Calculated properties

Ti3PN(110) (#63), 12.1-Å-thick slab | DFT (PBEsol) | surface energy: 2.59 J/m^2
Nb2VW (Fm-3m), (110) surface, 4.5 Å film | HSE06 hybrid DFT (remark: doubtful: it includes the strain energy of another functional's geometry) | surface energy: 2.72 J/m^2
VGeSb(100) (#129), 3.6-Å-thick slab | DFT (PBEsol) | surface energy: 1.34 J/m^2
SrGa5(11-20) (#191), 9.1-Å-thick slab | vdW-DF2 (remark: doubtful: it includes the strain energy of another functional's geometry) | surface energy: 0.39 J/m^2
BaCu2Si (Pmmn), (100) surface, 4.2 Å film | r2SCAN+SOC (remark: doubtful: it includes the strain energy of another functional's geometry) | surface energy: 0.93 J/m^2
A15 chromium(001), 6.2-Å-thick slab | HSE06 hybrid DFT (remark: doubtful: it includes the strain energy of another functional's geometry) | surface energy: 4.07 J/m^2; vs measured: Cr (bcc, Im-3m): mean surface energy 2.2 J/m²
YbCuBi(10-10) (#186), 15.9-Å-thick slab | r2SCAN meta-GGA | surface energy: 1.00 J/m^2
SrCuNiP2(100) (#119), 12.0-Å-thick slab | HSE06 hybrid DFT (remark: doubtful: it includes the strain energy of another functional's geometry) | surface energy: 1.02 J/m^2
Sr4ZnIn(110) (#123), 11.2-Å-thick slab | DFT (PBEsol) | surface energy: 0.49 J/m^2
PdAg5(100) (#65), 6.1-Å-thick slab | EAM (force field) | surface energy: 1.06 J/m^2
LaRhGeO(100) (#129), 8.2-Å-thick slab | MACE-MPA-0 (machine-learned potential) | surface energy: 1.21 J/m^2
HNiOCl (R3m), (010) surface, 8.1 Å film | HISS (remark: doubtful: it includes the strain energy of another functional's geometry) | surface energy: 0.37 J/m^2
Hg2ZnTe3(100) (#119), 6.7-Å-thick slab | PET-MAD-S 1.6 (machine-learned potential) | surface energy: 0.26 J/m^2
dipotassium ditelluride(11-20) (#194), 13.9-Å-thick slab | PET-OMat-S (machine-learned potential) | surface energy: 0.22 J/m^2
SrRuGa(101) (#129), 3.8-Å-thick slab | optB88-vdW (remark: doubtful: it includes the strain energy of another functional's geometry) | surface energy: 1.04 J/m^2
LiCaSb(001) (#62), 8.2-Å-thick slab | DFT (PBEsol) | surface energy: 0.79 J/m^2